First-principles data

Calculations on a single Mg adatom on Ge(100)-(2×1), with one H on each dimer atom with transition-state theory on HSE06//r2SCAN+rVV10 with r2SCAN+rVV10's prefactor (remark: the same calculation in r2SCAN+rVV10 missed its lab check on barriers; the prefactor is assumed, and may be tenfold off) yield a rate per path of hopping in the second easiest direction (25 °C) of 4.2e+10 s⁻¹ and a rate per path of hopping in the second easiest direction (100 °C) of 1e+11 s⁻¹.

Calculations on a single nitrogen atom on the (110) face of iridium with transition-state theory on PBEsol (remark: the same calculation in r2SCAN+rVV10 missed its lab check on barriers) yield a rate per path of hopping in the second easiest direction (25 °C) of 4.7e-08 s⁻¹, a rate per path of hopping in the second easiest direction (100 °C) of 0.00057 s⁻¹, a rate per path of hopping in the second easiest direction (250 °C) of 26 s⁻¹ and a rate per path of hopping in the second easiest direction (400 °C) of 10000 s⁻¹.

Calculations on a single Ti adatom on Ru(10-10) with transition-state theory on RPBE with PBEsol's prefactor (remark: the same calculation in r2SCAN+rVV10 missed its lab check on barriers; the program warned about an electronic state; the slab's magnetism may be an artefact) yield a rate per path of hopping in the second easiest direction (25 °C) of 0.0049 s⁻¹, a rate per path of hopping in the second easiest direction (100 °C) of 4.2 s⁻¹, a rate per path of hopping in the second easiest direction (250 °C) of 9200 s⁻¹ and a rate per path of hopping in the second easiest direction (400 °C) of 660000 s⁻¹.